Computed values

IrTa in #51, point defect W_{Ir} (site 1 of 2), 16.7% W-doped
functional: HSE06
density of states within about 0.4 eV of the Fermi level: 0.536 states/eV per atom

La8SiGe7 in #8
functional: r²SCAN
density of states within about 0.4 eV of the Fermi level: 0.745 states/eV per atom
energy of mixing from LaGe and LaSi in the Cmcm structure: 2.183 meV/atom

AlW4Nb5 in #123
functional: optB86b-vdW
density of states within about 0.4 eV of the Fermi level: 0.646 states/eV per atom

D019 SnTi3 in #194, point defect Cd_{Sn}, 1 out of 6
functional: AM05
density of states within about 0.4 eV of the Fermi level: 1.224 states/eV per atom

In3Au5 in #63, point defect Zn_{In} (7-fold site), 1 out of 12
functional: r²SCAN
density of states within about 0.4 eV of the Fermi level: 0.297 states/eV per atom

AlZn3 in #139
functional: MS0
density of states within about 0.4 eV of the Fermi level: 0.310 states/eV per atom

TiCoSi in P31m, Re substituting for Si (next to 6 Co and 3 Ti), 1 in 9
functional: HSE06
density of states within about 0.4 eV of the Fermi level: 0.428 states/eV per atom

Ni2RhHf in #123, point defect Cu_{Rh}, 1 out of 8
functional: PBEsol
density of states within about 0.4 eV of the Fermi level: 0.768 states/eV per atom
largest spin moment on one atom: 0.000 μB